DFT results

## NbSi2 (space group P6222), C40 structure, in shear on (11-20) along [0001], other stresses relaxed
r2SCAN results
G (small strain): 146 GPa

## a free-standing (100) film of 6 cation layers cut from antipolar orthorhombic (Pbca) ZrO2, indexed on a 10.1 × 5.3 × 5.1 Å cell, with 3 H2O taken up on each face per 27 Å² cell
one-shot HSE06 on r²SCAN+rVV10 orbitals and geometries results
remark: the same calculation in r2SCAN+rVV10 missed its lab check; the bare film is only metastable
reaction energy per H$_2$O taken up by the bare film (negative if exothermic): -1.148 eV

## the reaction Al(N(CH3)2)3* → Al(N(CH3)2)2* + N(CH3)2* on Al-terminated θ-CuAl2(001) precovered with 3.3 (Cp) per nm², 1.83 nm² cell
r²SCAN+rVV10//rev-vdW-DF2 results
remark: the same calculation in rev-vdW-DF2 missed its lab check on clean surfaces' barriers; the surface itself rearranges; the layer rearranges into a higher form than its reference, and a lower one may exist; the search may have missed a lower arrangement of the layer; it binds differently on the clean surface
TS energy shift, covered minus clean surface, gas-referenced: 2.73 eV

## bare Co(0001) surface, Cl atom (bonded to Ti, and to 2 Co of the surface; one of 2 alike) of intact adsorbed TiCl4, at a coverage of 1.19/nm²
RPBE ΔSCF on r²SCAN+rVV10 geometries results
remark: not checked against measurements
Cl 2p3/2 binding energy shift relative to Cl bonded to Ti in gas-phase TiCl$_4$ (work function of the adsorbate-free surface added): -2.19 eV

## FeF3(01-12) at its fivefold site, reaction Fe* + 3 F* + 2 Sn(acac)2(g) → Fe vacancy + FeF(acac)2(g) + 2 SnF(acac)(g) at a top Fe atom (originally bonded to 5 F), 1.33 nm² cell
r²SCAN+rVV10 results
remark: this method missed its lab check on which materials etch
overall reaction energy per removed atom: 3.22 eV

## amorphous In-Ga-Zn-O (In:Ga:Zn = 2:1:3), O atom (bonded to 1 In and 2 Zn; to 1 In and 3 Zn without the defect; 3.48 Å from the defect) at an O vacancy (charge +2; the missing O was bonded to 1 In, 1 Ga and 2 Zn; nearest metals Zn at 2.1 Å, Zn at 2.3 Å, In at 2.4 Å, Ga at 2.4 Å and Zn at 3.3 Å)
r2SCAN results
remark: not checked against measurements; a learned potential made the glass; without the cell's charged background, about 0.2 eV higher per unit of positive charge; with the core hole its sign may differ
initial-state O 1s binding energy relative to the average for oxygen in the defect-free film: -0.60 eV
initial-state O 1s core-level shift (CLS) from the same atom's binding energy in the pristine structure: -0.15 eV

## pristine Al(111) surface, reaction Et* → CH2=CH2* + H* (ligand's decomposition on a metal; following C2H6 → Et* + H), surface cell area 1.10 nm²
transition-state theory on r²SCAN+rVV10 results
common logarithm of the reaction rate constant over the barrier (s⁻¹) at T = 100 °C: -5.7
common logarithm of the reaction rate constant over the barrier (s⁻¹) at T = 200 °C: -1.7
common logarithm of the reaction rate constant over the barrier (s⁻¹) at T = 300 °C: 0.9
common logarithm of the reaction rate constant over the barrier (s⁻¹) at T = 400 °C: 2.7

## Si$_3$H$_8$(ads) → SiH$_3$SiHSiH$_3$(ads) + H(ads) on acac-precovered (2.6 nm⁻²) Co/Si-terminated CoSi(100), 1.56 nm² cell, acac: acetylacetonate
rev-vdW-DF2 results
remark: this method missed its lab check on clean surfaces' barriers
E$_{TS}$ − E(separately adsorbed products): 0.41 eV
apparent activation energy relative to the gas-phase reactant: -1.21 eV

## the reaction AlF3* → AlF2* + F* on Al-terminated D023-ZrAl3(110)
rev-vdW-DF2 results
remark: this method missed its lab check
intrinsic activation energy of the surface step, from the adsorbed reactant: 0.53 eV
apparent activation energy relative to the gas-phase reactant: -1.76 eV

## alpha-gallium(III) nitride, F$_{\mathrm{N}}$–In$_{\mathrm{Ga}}$ center, charge +2, atom: F with 3 Ga at 2.17 to 2.26 Å and 1 In at 2.27 Å, part of the defect
r2SCAN results
ground-state partial charge on fluorine from Bader analysis: -0.82 e

## the reaction Ru(PhEt)(chd)* → Ru(PhEt)* + chd* on Ru(10-15) precovered with 1.2 PhEt per nm², 1.69 nm² cell, PhEt: ethylbenzene, chd: 1,3-cyclohexadiene
optB88-vdW//rev-vdW-DF2 results
remark: the same calculation in rev-vdW-DF2 missed its lab check on clean surfaces' barriers; an adsorbate's ring lies on the surface, and has nearly left its metal; close to its periodic image, so may depend on the cell's size
intrinsic activation energy of the surface step, from the adsorbed reactant: 0.50 eV

## bare Si(100), with buckled dimers (p(2×2)), one impact of a neutral 25 eV Ne atom, incident along the normal, aimed at a point 0.1 Å from the highest Si atom, on a line that passes 0.10 Å from Si at the top and 1.82 Å from Si 1.4 Å below the top, slab at 0 K, depths below the host's highest atom, negative above it
r²SCAN molecular dynamics results
remark: one trajectory, not a mean
distance from the impinging particle to its closest neighbor after 0.8 fs of simulation time: 3.28 Å
distance from the impinging particle to its closest neighbor after 5.1 fs of simulation time: 2.63 Å
distance from the impinging particle to its closest neighbor after 9.3 fs of simulation time: 1.99 Å
distance from the impinging particle to its closest neighbor after 13.8 fs of simulation time: 1.39 Å
distance from the impinging particle to its closest neighbor after 17.1 fs of simulation time: 1.16 Å
distance from the impinging particle to its closest neighbor after 29.6 fs of simulation time: 2.55 Å

## BN (space group F-43m), H on N's site, neutral, H relaxed off the site, 1e20 defects/cm³
r²SCAN + T-matrix and Boltzmann transport results
remark: this method missed its lab check
average phonon-defect scattering rate at 3 THz due to the mass difference only: 0.023 ns⁻¹
average phonon-defect scattering rate at 4 THz due to the mass difference only: 0.071 ns⁻¹
average phonon-defect scattering rate at 6 THz due to the mass difference only: 0.34 ns⁻¹
average phonon-defect scattering rate at 8 THz due to the mass difference only: 1.0 ns⁻¹
average phonon-defect scattering rate at 12 THz due to the mass difference only: 4.6 ns⁻¹
average phonon-defect scattering rate at 16 THz due to the mass difference only: 16 ns⁻¹

## initially adsorbate-free Cu(111) slab with Cl added at an areal density of 6.1 nm⁻², recoil ejection of CuCl from the surface, CuCl kicked as a unit along the outward surface normal, shared ligands included, bound by 9 Cu-Cu and 2 Cl-Cu bonds, Cu 1.86 Å below the topmost atom, 0.66 nm² supercell, T = 0 K, one 6.766 eV recoil trajectory
r²SCAN molecular dynamics results
normal kinetic energy of CuCl at 125.63 fs: 2.47 eV
normal kinetic energy of CuCl at 147.58 fs: 2.11 eV
normal kinetic energy of CuCl at 176.81 fs: 1.62 eV
normal kinetic energy of CuCl at 203.26 fs: 1.11 eV
normal kinetic energy of CuCl at 243.45 fs: 0.67 eV
normal kinetic energy of CuCl at 292.35 fs: 0.48 eV

## Mo–O bond cleavage in MoO$_2$(OH)-OMoO$_2$OH (a cluster model of MoO$_3$) by OH⁻ in aqueous solution, 1 extra explicit H2O, etchant concentration 1 mol/L, hydrolytic mechanism
ωB97M-V/SMD//B3LYP-D4 results
remark: this method missed its lab check; the change with temperature is unreliable; the metal has fewer neighbors than in many solids, so may react far more easily than its film; the metal may hold too few waters; with so few waters the barrier may be far off; ωB97M-V's barriers on metals are below measured ones; forms with a further bridge, which can be much lower, were left out
maximum Gibbs energy rise from the reactants or any minimum to a later transition state at 80 °C: 11.1 kJ mol⁻¹
log₁₀(k$_{TST}$/s⁻¹) per bond (80 °C, [etchant] = 1 M): 11.2

## c-indium sesquioxide, point defect Ag$_{\mathrm{In}}$, 6-fold O-coordinated In site, mean distance 2.18 Å, total magnetic moment 0 μB for q = +2 and 1 μB for q = +1
HSE06 results
remark: a lower electronic state was found; the host also self-traps holes; such energies were too low in their lab check
vertical photoionization energy for hole emission from charge state +2: 1.47 eV